Simulation summary

According to LDA, MoIrPt8 (space group P4/m) (remark: doubtful: it includes the strain energy of another functional's geometry) has a ΔE_mix vs. I4/m IrPt4 and I4/m MoPt4 of -27.67 meV atom⁻¹.